{"compound": "TiO₂", "space_group": "Pnma, #62", "method": "r2SCAN shifted to the HSE06 gap", "static refractive index n(0)": 1.92, "optical permittivity ε_opt": 3.69, "n at 589 nm": 1.98, "zero-frequency electronic birefringence Δn(0)": 0.043, "double refraction for 589 nm light": 0.047, "Abbe coefficient": 23, "measured": "TiO2 (phase not stated): refractive index 2.6 (at 1060 nm, 298 K); TiO2 (rutile, P42/mnm): electronic permittivity 7.37 (weighted mean over directions), size of the birefringence 0.287 (visible)"}
{"compound": "LiSrYSe₃", "space_group": "C2/m, #12", "method": "r2SCAN+rVV10 shifted to the HSE06 gap", "static refractive index n(0)": 2.38, "optical permittivity ε_opt": 5.65, "n at 589 nm": 2.53, "zero-frequency electronic birefringence Δn(0)": 0.055, "double refraction for 589 nm light": 0.069, "optical absorption edge at 1 μm⁻¹ (direct transitions only) [eV]": 2.75}
{"compound": "Cs₂ReCl₄F₂", "space_group": "C2/m, #12", "method": "r2SCAN+rVV10 shifted to the HSE06 gap", "static refractive index n(0)": 1.75, "optical permittivity ε_opt": 3.08, "n at 589 nm": 1.79, "zero-frequency electronic birefringence Δn(0)": 0.142, "double refraction for 589 nm light": 0.164, "Abbe coefficient": 29}
{"compound": "FrTaTeO₆", "space_group": "P312, #149", "method": "r2SCAN shifted to the HSE06 gap", "static refractive index n(0)": 1.80, "optical permittivity ε_opt": 3.23, "n at 589 nm": 1.83, "zero-frequency electronic birefringence Δn(0)": 0.090, "double refraction for 589 nm light": 0.102, "Abbe coefficient": 34}
{"compound": "CsK2PuO5", "space_group": "Immm", "method": "r2SCAN shifted to the HSE06 gap", "static refractive index n(0)": 1.93, "optical permittivity ε_opt": 3.73, "n at 589 nm": 2.02, "zero-frequency electronic birefringence Δn(0)": 0.015, "double refraction for 589 nm light": 0.055, "Abbe coefficient": 12}
{"compound": "ZnCoMnF₆", "space_group": "P3̄1c, #163", "method": "r2SCAN+U shifted to the HSE06 gap", "static refractive index n(0)": 1.53, "optical permittivity ε_opt": 2.33, "n at 589 nm": 1.54, "zero-frequency electronic birefringence Δn(0)": 0.025, "double refraction for 589 nm light": 0.026, "Abbe coefficient": 66}
{"compound": "RbNa₂UBr₆", "space_group": "R3, #146", "method": "r2SCAN+U shifted to the HSE06 gap", "static refractive index n(0)": 1.73, "optical permittivity ε_opt": 2.99, "n at 589 nm": 1.77, "zero-frequency electronic birefringence Δn(0)": 0.001, "double refraction for 589 nm light": 0.001, "Abbe coefficient": 20}
{"compound": "SrMgCl4", "space_group": "I41/a", "method": "r2SCAN+rVV10 shifted to the HSE06 gap", "static refractive index n(0)": 1.69, "optical permittivity ε_opt": 2.87, "n at 589 nm": 1.71, "zero-frequency electronic birefringence Δn(0)": 0.001, "double refraction for 589 nm light": 0.001, "Abbe coefficient": 49}
{"compound": "Ag₃BiS₃", "space_group": "R3c, #161", "method": "r2SCAN shifted to the HSE06 gap", "static refractive index n(0)": 2.85, "optical permittivity ε_opt": 8.15, "n at 589 nm": 3.25, "zero-frequency electronic birefringence Δn(0)": 0.062, "double refraction for 589 nm light": 0.108, "optical absorption edge at 1 μm⁻¹ (direct transitions only) [eV]": 2.39}
{"compound": "C₁₁H₁₄ClN₃O", "space_group": "P2₁, #4", "method": "r2SCAN+rVV10 shifted to the HSE06 gap", "static refractive index n(0)": 1.78, "optical permittivity ε_opt": 3.17, "n at 589 nm": 1.83, "zero-frequency electronic birefringence Δn(0)": 0.256, "double refraction for 589 nm light": 0.297, "Abbe coefficient": 21}
{"compound": "C16H12Ca3N2O16", "space_group": "P-1", "method": "r2SCAN+rVV10 shifted to the HSE06 gap", "static refractive index n(0)": 1.70, "optical permittivity ε_opt": 2.88, "n at 589 nm": 1.73, "zero-frequency electronic birefringence Δn(0)": 0.273, "double refraction for 589 nm light": 0.304, "Abbe coefficient": 27}
{"compound": "RbLuMnS₃", "space_group": "Cmcm, #63", "method": "r2SCAN+rVV10 shifted to the HSE06 gap", "static refractive index n(0)": 2.18, "optical permittivity ε_opt": 4.77, "n at 589 nm": 2.29, "zero-frequency electronic birefringence Δn(0)": 0.190, "double refraction for 589 nm light": 0.248, "Abbe coefficient": 14}